First-principles data

RhSi–Si(001) interface
functional: r²SCAN
interface energy per unit area: 1.37 J/m^2

Ti5Si3–Si(110) interface
functional: r²SCAN
interface energy per unit area: 0.701 J/m^2

Y3Si5 on InGaAs2(110)
functional: r²SCAN
interface energy per unit area: -0.0504 J/m^2

PtSi–InAs(110) interface
functional: r²SCAN
interface energy per unit area: 0.646 J/m^2

Sn–InGaAs2(110) interface
functional: r²SCAN
interface energy per unit area: 0.418 J/m^2